First-principles data

LAK on r²SCAN geometries run on InGaZnO4 with an amorphous structure, O atom (bonded to 1 In, 1 Ga and 1 Zn; 2.71 Å from the defect) at an O vacancy holding one H (charge +1; as H on metal; the missing O was bonded to 1 Ga and 2 Zn; nearest metals Ga at 1.7 Å, Zn at 2.2 Å, Zn at 2.3 Å, Ga at 3.2 Å and Ga at 3.4 Å) (remark: such values missed their lab check; a learned potential made the glass) finished: ¹⁷O quadrupole coupling C_Q (eQV_zz/h) = 2.11 MHz